{"formula": "W2NiAl5", "sg": "P4/mmm, tetragonal", "xc": "EAM (force field)", "bulk modulus [GPa]": 122}
{"formula": "In4PAs2Sb", "sg": "Pmm2, orthorhombic", "xc": "GFN1-xTB (tight binding)", "volume [Å³/atom]": 29.0}
{"formula": "Ti2SnO6", "sg": "C2, monoclinic", "xc": "PET-OMat-S (machine-learned potential)", "volume [Å³/atom]": 20.0}
{"formula": "PtLiSi", "sg": "F-43m, cubic", "xc": "GGA-PBEsol", "lattice constant a [Å]": 5.670, "density [g/cm³]": 8.383, "mean distance to the nearest neighbour [Å]": 2.455, "shortest distance from Si to its first shell of neighbours [Å]": 2.455, "longest distance from Si to its first shell of neighbours [Å]": 2.455}